Within HSE06, orthorhombic ZnAsP (I2₁2₁2₁, orthorhombic) (in the CdAsP lattice) is found to have a calculated lowest direct band-gap energy E_dir of 1.575 eV.